{"formula": "H2O on Ni-terminated δ-Ni2Si(100) (b < a < c setting) with 15.3 Si nm⁻² preadsorbed", "case": "periodic surface cell of 1.05 square nanometres", "xc": "rev-vdW-DF2", "shortest bond from adsorbate O to surface Si [Å]": 2.11, "longest O-H bond length within the adsorbate [Å]": 0.99}